First-principles data

- SrSnHgO2Br2 (Cm, No. 8): MACE-MPA-0 (machine-learned potential) E_f -1.6 eV/atom
- TaOs2In (Fm-3m): RPA@r²SCAN (remark: doubtful: it includes the strain energy of another functional's geometry) E_f -0.1 eV/atom
- CdHg2ZnS4 (R3m): PBEsol+D3(BJ) E_f -0.5 eV/atom
- SrAu2P (I-4m2): PBEsol E_f -0.7 eV/atom
- Rh3Al (I4/mmm, No. 139): PBEsol E_f -0.5 eV/atom
- Y3CoAl3Si2 (P-62m, No. 189): SevenNet-0 (machine-learned potential) E_f -0.7 eV/atom
- VPtS3Te (P3m1): HSE06 (remark: doubtful: it includes the strain energy of another functional's geometry) E_f -0.6 eV/atom
- YOsGe3 (I4mm): OFR2 E_f -0.4 eV/atom
- Cd3Zn2Te5 (I-4m2): r2SCAN E_f -0.6 eV/atom
- ScCu2NiB (P4/mmm, No. 123): SevenNet-0 (machine-learned potential) E_f -0.2 eV/atom
- Ca4Au4AsP3 (Imm2, No. 44): r2SCAN E_f -1.0 eV/atom
- BiOF (P6_3mc, No. 186): r2SCAN E_f -1.8 eV/atom
- Ta3Si (I4/mmm, No. 139): SevenNet-0 (machine-learned potential) E_f -0.2 eV/atom; vs experimental value: Ta3Si (P42/n): formation enthalpy -36.9 kcal/mol (298 K)
- NbMoSi (P-62m, No. 189): PBEsol E_f -0.6 eV/atom
- Hf3ZrMo2N6 (P-6m2, No. 187): HSE06 (remark: doubtful: it includes the strain energy of another functional's geometry) E_f -1.1 eV/atom
- ScPO4 (P2/c): PBEsol E_f -2.7 eV/atom
- In3GaS2Se4 (P1, No. 1): r2SCAN E_f -0.7 eV/atom
- ZnTi (P4/nmm, No. 129): mBEEF (remark: doubtful: it includes the strain energy of another functional's geometry) E_f -0.2 eV/atom
- NbMoPt4 (Pmmm, No. 47): r²SCAN+SOC E_f -0.6 eV/atom
- Na2CdSiS3Te (Cm, No. 8): PBEsol E_f -0.8 eV/atom
- Ba2SeH2 (P-3m1, No. 164): RPA@r²SCAN E_f -1.3 eV/atom
- CdSb2 (Pna2_1, No. 33): rSCAN E_f -0.1 eV/atom
- Pt2TeS3 (P-3m1): N12 (remark: doubtful: it includes the strain energy of another functional's geometry) E_f -0.3 eV/atom
- Mg2LaNbO6 (I4/m): PBEsol E_f -2.5 eV/atom